Crystal  Case  Functional  Remark  ΔE_rxn of the conversion [eV]
clean Cu2O(111)  reaction Cu* + TaCl5(g) → [1 Ta in Cu's place, with 4 Cl adsorbed]* + CuCl(g) at a top Cu atom (originally bonded to 1 O), in-plane supercell area: 1.24 nm2  RPBE//r2SCAN+rVV10  not checked against measurements; a state may be metastable; another spin state is close in energy; its electronic state is in doubt; the new atom lies far from the old one's site  -0.87
pristine rutile SnO2(110)  reaction Sn* + TaF5(g) → [1 Ta in Sn's place, with 1 F adsorbed]* + SnF4(g) at a top Sn atom (originally bonded to 5 O), in-plane supercell area: 1.29 nm2  r2SCAN+rVV10  not checked against measurements; sensitive to the slab's thickness  1.07
clean bixbyite Y2O3(111)  reaction Y* + GaCl3(g) → [1 Ga in Y's place]* + YCl3(g) at a top Y atom (originally bonded to 5 O), in-plane supercell area: 1.94 nm2  RPBE//r2SCAN+rVV10  not checked against measurements  1.49
clean MnO(100)  reaction Mn* + SiCl4(g) → [1 Si in Mn's place, with 2 Cl adsorbed]* + MnCl2(g) at a top Mn atom (originally bonded to 5 O), in-plane supercell area: 1.35 nm2  ωB97M-V//r2SCAN+rVV10  not checked against measurements  -1.56
a-SiO2, 1.4 free OH per square nanometre  reaction Si* + 2 Al(C2H5)3(g) → [2 Al in Si's place, with 2 C2H5 adsorbed]* + Si(C2H5)4(g) at a top Si atom (originally bonded to 4 O), in-plane supercell area: 1.45 nm2  ωB97M-V//r2SCAN+rVV10  not checked against measurements; a state may be metastable; another Si also takes a fifth neighbour, which the equation doesn't show; one patch of a glass that a learned potential made; the site is in a strained three-membered ring; the surface is metastable, as it has a lower form  -5.37
clean MgO(100)  reaction Mg* + TaF5(g) → [1 Ta in Mg's place, with 3 F adsorbed]* + MgF2(g) at a top Mg atom (originally bonded to 5 O), in-plane supercell area: 1.41 nm2  RPBE//r2SCAN+rVV10  not checked against measurements  0.79
pristine rutile GeO2(110)  reaction Ge* + 2 AlCl3(g) → [2 Al in Ge's place, with 2 Cl adsorbed]* + GeCl4(g) at a top Ge atom (originally bonded to 5 O), in-plane supercell area: 1.43 nm2  RPBE//r2SCAN+rVV10  not checked against measurements; sensitive to the slab's thickness; the new atom lies far from the old one's site  -3.89